First-principles data

Q: What does DD-PBE0 give for an interstitial O2 molecule in amorphous Ga-Zn oxide (Ga:Zn = 1:1) (remark: a learned potential made the glass; not checked against measurements, and a related check on crystals missed)?
A: The standard deviation over sites beside voids of the effective correlation energy U is 0.49 eV.